Computed values

crystal	space group	case	functional	remark	substitution energy [eV]
YRu₄P₁₂	Im3̄	chlorine replacing phosphorus, 1 in 24	r²SCAN	-	0.5
PtPdSi	Pm	germanium replacing silicon (site 3 of 3), 1 in 12	HSE	-	0.8
Ca₂Zn₄InGa₃	C222	lithium replacing zinc (site 1 of 3), 1 in 12	r²SCAN+SOC	-	0.2
La₆Ir₂CoAu	R3	lithium replacing gold, 1 in 4	PET-MAD-S 1.6 (machine-learned potential)	-	1.6
Ag₆GeSO₈	I4₁/amd	magnesium replacing silver (4-fold site), 1 in 12	r²SCAN+rVV10	-	-3.9
In4Al3As6Sb	Cm	Zn substituting for In (site 1 of 4), 1 in 12	HSE	doubtful: it includes the strain energy of another functional's geometry	0.8
Ir₄Ni	R3̄m	copper replacing nickel, 1 in 7	MS-B86bl	doubtful: it includes the strain energy of another functional's geometry	0.1
In₂GaPAs₂	Pm	sulfur replacing arsenic (site 4 of 4), 1 in 8	HSE	doubtful	0.2
Zr4WZn3	P4/mmm	Ni substituting for Zn (next to 1 W, 5 Zn and 8 Zr), 1 in 12	GGA-PBEsol	-	0.2
SnMoSe₄	-	tellurium replacing selenium (next to 2 Mo and 1 Sn) in a sheet, 1 in 24	DFT-LDA	doubtful: it includes the strain energy of another functional's geometry	0.5
Hf₃Ge₂	P4/mbm	lanthanum replacing hafnium (4-fold site), 1 in 18	GGA-PBEsol	-	1.9
Ca₂Ta₂O₇	Fd3̄m	iron replacing tantalum, 1 in 8	GGA-PBEsol	-	7.0